When the (110) Fe2CoNi surface (Pmmm) (slab thickness = 6.1 Å) is calculated with r2SCAN (remark: doubtful: it includes the strain energy of another functional's geometry), the specific surface energy is 2.31 J/m^2.
We ran PBE on the (100) Ga3As2Sb surface (Imm2) (slab thickness = 8.3 Å) (remark: doubtful: it includes the strain energy of another functional's geometry) and found that its specific surface energy is 0.51 J/m^2.
When the (100) surface of Al5P4As (Imm2) (7.8 Å film) is calculated with SCAN (remark: doubtful: it includes the strain energy of another functional's geometry), the specific surface energy is 1.02 J/m^2.
We ran PET-MAD-S 1.6+D3(BJ) (machine-learned potential) on the (001) surface of KF (Fm-3m) (16.3 Å film) and found that its specific surface energy is 0.34 J/m^2.
When the (11-20) ordered PbTe0.5S0.5 surface (R-3m) (slab thickness = 10.9 Å) is calculated with PBEsol, the specific surface energy is 0.47 J/m^2.
We ran LDA on the (001) surface of NaAsF6 (Fm-3m) (12.1 Å film) (remark: doubtful: it includes the strain energy of another functional's geometry) and found that its specific surface energy is 0.15 J/m^2.
When the (10-10) ZrSiC2 surface (P63mc) (slab thickness = 11.5 Å) is calculated with MACE-MPA-0 (machine-learned potential), the specific surface energy is 0.45 J/m^2.
When the (11-20) NiAs-type ZrTe surface (slab thickness = 3.7 Å) is calculated with PBE, the specific surface energy is 0.72 J/m^2.